* TiAl (P$\bar{6}$m2): r2SCAN lowest ω$_{opt}$(Γ) (< 0 if imaginary) 198.3 cm⁻¹
* L21 TiCo$_2$Mn, [110]–[001] shear strain: +1.2%: LDA net magnetic moment μ 1.3 μB per atom